Simulation summary

r²SCAN+rVV10//rev-vdW-DF2 gives an adlayer of atomic Cu on Al/Cu-terminated θ-CuAl2(101) (1.41 nm² cell) (remark: not checked against measurements) an average formation energy per adsorbate with respect to solid Cu, 0.7 adsorbates/nm² of -0.02 eV.
r²SCAN+rVV10//rev-vdW-DF2 predicts that an EtCp adlayer on Al/Ru-terminated RuAl(110) (surface cell area 1.01 nm²) (remark: not checked against measurements; the slab's lower magnetic state isn't used) has an average formation energy per adsorbate with respect to CH4 and H2 gases, 1.0 adsorbates/nm² of 5.86 eV, an average formation energy per adsorbate with respect to CH4 and H2 gases, 2.0 adsorbates/nm² of 6.05 eV, an average formation energy per adsorbate with respect to CH4 and H2 gases, 3.0 adsorbates/nm² of 6.30 eV and an average formation energy per adsorbate with respect to CH4 and H2 gases, 3.9 adsorbates/nm² of 6.46 eV.
r²SCAN+rVV10//rev-vdW-DF2 gives a Cp overlayer on the (100) face of rhodium (surface cell area 1.16 nm²) (remark: not checked against measurements; a forced packing, past saturation) an average formation energy per adsorbate with respect to CH4 and H2 gases, 4.3 adsorbates/nm² of 4.94 eV.
r²SCAN+rVV10//rev-vdW-DF2 predicts that an Al/Cu-terminated η2-CuAl(001) slab (axes b < c < a) with adsorbed atomic O (surface cell area 1.23 nm²) (remark: not checked against measurements; the surface itself rearranges; at best metastable in rev-vdW-DF2; lies above a mixture of thinner and denser layers in rev-vdW-DF2) has a mean energy of formation per adsorbate from O2(g) at 6.5 per nm² of -4.01 eV.
r²SCAN+rVV10//rev-vdW-DF2 predicts that O adlayer on the Al-terminated NiAl(100) surface (surface cell area 1.0 nm²) (remark: not checked against measurements; the surface itself rearranges) has a mean energy of formation per adsorbate from O2(g) at 12.1 per nm² of -4.54 eV.
optB88-vdW//rev-vdW-DF2 gives adsorbed iodine atoms on the Al-terminated D0₂₃-ZrAl3(110) surface (surface cell area 1.47 nm²) (remark: not checked against measurements; the surface itself rearranges; at best metastable in rev-vdW-DF2; may be far too high, as forms that rebuild the surface were set aside) a mean energy of formation per adsorbate from I2(g) at 7.5 per nm² of -1.41 eV.
r²SCAN+rVV10//rev-vdW-DF2 gives CH3C adlayer on the Al-terminated Ni2Al3 (10-11) facet (surface cell area 1.21 nm²) (remark: not checked against measurements; the surface itself rearranges; a forced packing, past saturation) an average formation energy per adsorbate with respect to CH4 and H2 gases, 9.9 adsorbates/nm² of 2.55 eV.
optB88-vdW//rev-vdW-DF2 predicts that SiCl on Ti5Si3(0001) with mixed Si/Ti termination (surface cell area 1.44 nm²) (remark: not checked against measurements; at best metastable in rev-vdW-DF2; the program warned about an electronic state) has a coverage-dependent average formation energy per adsorbate, θ = 5.6 nm⁻², relative to SiH4, HCl and H2 in the gas phase of -1.52 eV.
r²SCAN+rVV10//rev-vdW-DF2 gives NH2-covered Ir(100) (surface cell area 1.19 nm²) an average formation energy per adsorbate with respect to NH3 and H2 gases, 10.1 adsorbates/nm² of -0.59 eV, an average formation energy per adsorbate with respect to NH3 and H2 gases, 11.8 adsorbates/nm² of -0.43 eV and an average formation energy per adsorbate with respect to NH3 and H2 gases, 13.4 adsorbates/nm² of -0.30 eV.
RPBE//rev-vdW-DF2 predicts that an adlayer of Cp on Si/Ti-terminated C54-TiSi2(131) (axes a < b < c) (surface cell area 1.84 nm²) (remark: not checked against measurements; a forced packing, past saturation) has an average formation energy per adsorbate with respect to CH4 and H2 gases, 5.4 adsorbates/nm² of 7.60 eV.